{"formula": "CaS₂Y", "sg": "R3̄m", "case": "lead on the calcium site (Pb_Ca), 1/7 substitution", "xc": "LDA", "near-Fermi-level density of states (DOS, window half-width ≈ 0.4 eV) [states/eV per atom]": 0.374}
{"formula": "Cr6GaGe", "sg": "Pm-3", "xc": "r2SCAN", "near-Fermi-level density of states (DOS, window half-width ≈ 0.4 eV) [states/eV per atom]": 0.693}
{"formula": "AgAu₃Cu₂Sn₂", "sg": "Pm", "xc": "HSE06", "near-Fermi-level density of states (DOS, window half-width ≈ 0.4 eV) [states/eV per atom]": 0.280}
{"formula": "NbPd₁₂Sn₃", "sg": "P4/mmm", "case": "germanium on the tin site (Ge_Sn) (site 2 of 2), 1/6 substitution", "xc": "HSE06", "near-Fermi-level density of states (DOS, window half-width ≈ 0.4 eV) [states/eV per atom]": 0.258}
{"formula": "CrInPt₆", "sg": "P4/mmm", "case": "neutral carbon in an interstitial position (Cᵢ), 32-atom supercell", "xc": "r2SCAN", "near-Fermi-level density of states (DOS, window half-width ≈ 0.4 eV) [states/eV per atom]": 0.786, "spin polarisation of the electronic states near the Fermi level [%]": 36.42, "maximum local spin moment [μB]": 3.151}
{"formula": "B₂Ta₃", "sg": "P4/mbm", "case": "tellurium on the boron site (Te_B), 1/12 substitution", "xc": "HSE06", "near-Fermi-level density of states (DOS, window half-width ≈ 0.4 eV) [states/eV per atom]": 0.205}
{"formula": "Ag₂Al₂Co", "sg": "I4mm", "case": "indium on the aluminum site (In_Al) (12-fold site), 1/10 substitution", "xc": "TM", "near-Fermi-level density of states (DOS, window half-width ≈ 0.4 eV) [states/eV per atom]": 0.439, "spin polarisation of the electronic states near the Fermi level [%]": -16.09, "total magnetization of the cell [μB]": 4.073, "maximum local spin moment [μB]": 0.908}
{"formula": "C₄NbSi₃", "sg": "Pm", "xc": "optB88-vdW", "near-Fermi-level density of states (DOS, window half-width ≈ 0.4 eV) [states/eV per atom]": 0.212}
{"formula": "Ge₃InIr₄Sr₂", "sg": "P4̄m2", "xc": "optB88-vdW", "near-Fermi-level density of states (DOS, window half-width ≈ 0.4 eV) [states/eV per atom]": 0.448}
{"formula": "HfNTi", "sg": "P3m1", "case": "sulfur on the nitrogen site (S_N), 1/9 substitution", "xc": "HSE06", "near-Fermi-level density of states (DOS, window half-width ≈ 0.4 eV) [states/eV per atom]": 0.439}
{"formula": "Ge₂Hf₃Pd₄Si₂", "sg": "C2/m", "xc": "HSE06", "near-Fermi-level density of states (DOS, window half-width ≈ 0.4 eV) [states/eV per atom]": 0.227}
{"formula": "AlRhRuSi", "sg": "F4̄3m", "case": "neutral aluminum on the silicon site (Al_Si), 32-atom supercell", "xc": "SCAN", "near-Fermi-level density of states (DOS, window half-width ≈ 0.4 eV) [states/eV per atom]": 0.245}
{"formula": "ScTiCu4Al2", "sg": "P4/mmm", "case": "neutral Sc vacancy, 32-atom cell", "xc": "HSE06", "near-Fermi-level density of states (DOS, window half-width ≈ 0.4 eV) [states/eV per atom]": 0.308}
{"formula": "L12 Ni3Ge", "sg": "Pm-3m", "xc": "optB86b-vdW", "near-Fermi-level density of states (DOS, window half-width ≈ 0.4 eV) [states/eV per atom]": 0.692}
{"formula": "AlAsIn₃N₃", "sg": "Pm", "case": "neutral indium on the aluminum site (In_Al), 32-atom supercell", "xc": "r2SCAN+rVV10", "near-Fermi-level density of states (DOS, window half-width ≈ 0.4 eV) [states/eV per atom]": 0.108}
{"formula": "CoNi₂Si₄V₂", "sg": "P3m1", "case": "zinc on the nickel site (Zn_Ni) (next to 2 Si and 6 V), 1/8 substitution", "xc": "r2SCAN", "remark": "doubtful", "near-Fermi-level density of states (DOS, window half-width ≈ 0.4 eV) [states/eV per atom]": 0.513, "spin polarisation of the electronic states near the Fermi level [%]": 0.50, "total magnetization of the cell [μB]": 5.054, "maximum local spin moment [μB]": 1.680}